ordered In0.25Al0.5Ga0.25As0.25P0.25Sb0.5 [P1] (superlattice, 2/2 stacking) was studied in HSE06, where its cell volume per atom equals 26.2 Å³/atom. Pd3Al intermetallic [Pm-3m] was studied in PBEsol, where its cell volume per atom equals 14.3 Å³/atom. the nickel iridium silicide NiIr2Si2 [P-3m1] was studied in r²SCAN+rVV10, where its cell volume per atom equals 13.3 Å³/atom. Within MACE-MPA-0 (machine-learned potential), MoCr5AlGa intermetallic [P-4m2] (superlattice, 2/2 stacking) is found to have a cell volume per atom of 12.8 Å³/atom.